CoAl₅(BO₃)₆ in P321, no. 150 by r2SCAN → shear modulus 154 GPa, Young's modulus 377 GPa
Ba₅YO₆ in C2/m, no. 12 by r2SCAN → phonon-limited resistivity at 300 K along the best direction in r2SCAN, with any correction for spin-orbit coupling 39.55 μΩ cm
BeMo₃Se₄ in P1, no. 1 by r2SCAN → shear modulus 34.8 GPa, Young's modulus 87.8 GPa
Ag₂InAlTe₄ in I4̄, no. 82, temperature: 300 by r2SCAN → lattice thermal conductivity in its best direction at 300 K by the Boltzmann equation in r2SCAN 1.60 W/(m K), mean lattice thermal conductivity with one isotope of each element at 300 K by the Boltzmann equation in r2SCAN 1.59 W/(m K), share of the heat-carrying phonons' scattering that is by four-phonon collisions at 300 K by the Boltzmann equation in r2SCAN 26.1 %, free path beyond which half of the heat is carried at 300 K by the Boltzmann equation in r2SCAN 100.2 nm, lattice thermal conductivity along a at 300 K by the Boltzmann equation in r2SCAN 1.60 W/(m K), lattice thermal conductivity along b at 300 K by the Boltzmann equation in r2SCAN 1.60 W/(m K)